Calculated properties

Crystal, Case, Method, Remark, "ΔE_seg for the lowest-energy segregation site, bulk RhAl substitutional reference (negative = attractive) [eV]"
S-for-Al substitution at the Σ5 (310)[001] symmetric tilt grain boundary in RhAl of CsCl type, area per solute atom of 0.84 nm², r2SCAN meta-GGA, not checked against measurements, -2.04